Simulation summary

C12H12Cl2N2Zn in P21/m by r²SCAN+rVV10 -> me*[010] 4.6 m0, electron effective mass at 2° from the c axis 36 m0
NiKAsF6 in P3 by r²SCAN+U -> me* in the ab plane 13 m0, electron effective mass along c 16 m0